Crystal  Space group  Case  Method  Mg nearest-neighbour distance at the dislocation core (q = 0) [Å]  net atomic charge of Mg at the dislocation core from Löwdin population analysis, charge state 0 [e]  Distance of the lowest-energy site from the dislocation core centre, charge state 0 [Å]  Percentage excess in Voronoi volume, in the pristine core, at its preferred site in charge state 0 [%]
elemental silicon  Fd-3m  Mg_Si at the 90° Shockley partial, Burgers vector 1/6⟨112⟩, line along ⟨110⟩, glide plane (111), core structure: glide set, with the double-period reconstruction, one defect per 15.4 Å of line  r2SCAN  2.48  1.41  0.9  0.8